Si0.5Ge0.5(100) 2×1 with a single Cl bonded to each dimer atom, etch step Cl(g) → Cl (on its neighbour Si), with none of the surface's bonds parted (the first reaction of Cl• near the Si-Si back bond of (*Ge)(*GeCl)(*Si)SiCl), A = 1.22 nm² per surface cell by rev-vdW-DF2//r2SCAN+rVV10 (remark: r2SCAN+rVV10 missed its lab check on barriers; another bond may react more easily; its electronic state is in doubt; one random arrangement of the alloy; semilocal DFT tends to lower or remove radicals' barriers; the etchant has already bound at the start; the saddle may be that of another motion) -> activation barrier (from the start of the path) 0.03 eV
2H-AlN, C–O defect pair (C_N–O_N), charge -1, spin 1/2, about Cs symmetry, nucleus: N with 4 Al at 1.87 to 1.90 Å, 1.9 Å from the atom with the most spin, mean of 2 alike by r2SCAN on HSE06 geometries (remark: this charge is never the stable one; the sign means little, as η is near 1) -> quadrupole coupling eQVzz/h of ¹⁴N -0.17 MHz
V2N [P-31m], dissolved Na, rich limits set by the pure elements or spontaneous vacancies, ignoring other compounds by optB86b-vdW on r2SCAN geometries (remark: the same calculation in r2SCAN missed its lab check) -> equilibrium activation energy of diffusion by V vacancies, from its most stable site (V-rich) 5.18 eV, equilibrium activation energy of diffusion by V vacancies, from its most stable site (N-rich) 3.53 eV
MoSi2 [I4/mmm], cleavage through a sheet of Mn on Mo sites in the (001) plane, C11b structure, 2.44 Mn per nm² or 1 per 4 primitive cells of the plane, neutral cell, cut between atomic planes 1.33 Å apart, with Si outermost on both sides by r2SCAN -> rigid separation energy (at a rigid opening of 0.25 Å) 0.393 J/m², rigid separation energy (at a rigid opening of 0.45 Å) 1.015 J/m², rigid separation energy (at a rigid opening of 0.55 Å) 1.356 J/m², rigid separation energy (at a rigid opening of 0.65 Å) 1.696 J/m², rigid separation energy (at a rigid opening of 0.9 Å) 2.498 J/m², rigid separation energy (at a rigid opening of 1.4 Å) 3.694 J/m²